DFT results

## orthorhombic AlGaS3 (Pmm2)
HSE06 results
volume: 22.2 Å³/atom

## trigonal CdMg5Se6 (P3m1)
r2SCAN results
calculated smallest direct gap: 2.302 eV